Q: What does DFT (PBEsol) give for Mg₈SeTe₇ (#25)?
A: The harmonic average of the effective mass of holes over crystal directions is 0.420 m₀.

Task: estimate the rev-vdW-DF2 result for Al₆Se₅S (#156) (external pressure of 1.5 GPa).
Answer: harmonic average of the effective mass of holes over crystal directions 0.377 m₀

Q: What does DFT (LDA) give for InBr (Pm-3m)?
A: The harmonic average of the effective mass of holes over crystal directions is 0.115 m₀.

Q: What does AM05 give for CsO2I (C2/c)?
A: The harmonic average of the effective mass of holes over crystal directions is 1.702 m₀.